DFT-r2SCAN run on an O vacancy with 2 N in place of 2 O beside it near the interface of amorphous SiO2 on amorphous InGaZnO4, 0.8 Å into the amorphous InGaZnO4 from interface 1 (remark: one site in one model; a lower structure may be missing; involves a charge at which two N have bonded as N2 or its anion; includes a wider rearrangement of the stack; an unsure charge correction; not checked against measurements) finished: passivation reaction energy (negative if exothermic) exchanging atoms with N2 molecules and O2 molecules (Fermi level at mid-gap of amorphous InGaZnO4) = 6.43 eV
DFT-r2SCAN run on O vacancy with 2 N in place of 2 O beside it near the interface of Al2O3 on GaN(0001), 0.8 Å into amorphous Al2O3 from interface 1 (Ga face, (0001), of GaN) (remark: one site in one model; a lower structure may be missing; the defect moves or rebonds away from this site; includes a wider rearrangement of the stack; not checked against measurements) finished: passivation reaction energy (negative if exothermic) exchanging atoms with N2 molecules and O2 molecules (Fermi level at mid-gap of GaN) = 6.32 eV
HISS run on vacant O site with 2 N occupying 2 adjacent O sites, near the amorphous HfO2/amorphous In2O3 interface, at a depth of 1.0 Å in amorphous HfO2 from interface 1 (remark: one site in one model; a lower structure may be missing; involves a charge at which two N have bonded as N2 or its anion; the defect moves or rebonds away from this site; an unsure charge correction; its depth differs with its charge; not checked against measurements) finished: passivation reaction energy (negative if exothermic) exchanging atoms with N2 molecules and O2 molecules (Fermi level at mid-gap of amorphous In2O3) = 0.82 eV